DFT results

Sc2Ni12P7 (P-6), tantalum on the scandium site (15-fold site), substituted fraction x = 1/4 | r2SCAN+SOC | substitution energy: 2.28 eV
Cu2ZnGeTe4 (I-42m), nickel on the germanium site, substituted fraction x = 1/4 | HSE06 (remark: doubtful: it includes the strain energy of another functional's geometry) | substitution energy: 1.24 eV
phi-AgIn2 (I4/mcm), W substituting for In, 1 in 16 | PBEsol | substitution energy: 3.45 eV
Mo5Ag2 (I4/mmm), indium on the silver site, substituted fraction x = 1/10 | PBEsol | substitution energy: -0.72 eV
CaPt2GaSi (Cmme), iron on the platinum site (5-fold site), substituted fraction x = 1/12 | HSE06 (remark: doubtful: it includes the strain energy of another functional's geometry) | substitution energy: 2.80 eV
Pd13Te3 (Fd-3m), bromine on the tellurium site (site 2 of 2), substituted fraction x = 1/6 | r2SCAN | substitution energy: 1.66 eV
In4AlP3Sb2 (I-4m2), titanium on the indium site (next to 4 P), substituted fraction x = 1/12 | r2SCAN | substitution energy: -0.15 eV
Cd3Hg3Zn2Se8 (Cmm2), antimony on the selenium site (next to 2 Cd, 1 Hg and 1 Zn), substituted fraction x = 1/16 | r2SCAN | substitution energy: 2.08 eV
Cs5KBi2 (P-6m2), rubidium on the potassium site, substituted fraction x = 1/4 | MACE-MPA-0 (machine-learned potential) | substitution energy: -0.01 eV
In4Au3SnBi (P3m1), Ge substituting for In (site 4 of 4), 1 in 16 | PBEsol | substitution energy: 0.46 eV
Ta4W5 (I4/mmm), niobium on the tungsten site (next to 8 W), substituted fraction x = 1/15 | vdW-DF-cx (remark: doubtful: it includes the strain energy of another functional's geometry) | substitution energy: 0.09 eV
Ba5Au2Bi (Fmmm), rubidium on the barium site (14-fold site), substituted fraction x = 1/20 | r2SCAN (remark: doubtful: it includes the strain energy of another functional's geometry) | substitution energy: 0.45 eV
In3S4 (I41/amd), Na substituting for In (6-fold site), 1 in 12 | N12 (remark: doubtful: it includes the strain energy of another functional's geometry) | substitution energy: -2.17 eV
Hf5S3Se5Te2 (P3m1), iodine on the selenium site (site 2 of 5), substituted fraction x = 1/15 | LDA (remark: doubtful: it includes the strain energy of another functional's geometry) | substitution energy: 0.16 eV
Ni5Al3 (Cmmm), zinc on the nickel site (next to 4 Al and 8 Ni), substituted fraction x = 1/20 | LDA (remark: doubtful: it includes the strain energy of another functional's geometry) | substitution energy: 0.23 eV
WVS2Se2 (P1), arsenic on the sulfur site (site 4 of 4), substituted fraction x = 1/8 | r2SCAN+D3(BJ) | substitution energy: 2.08 eV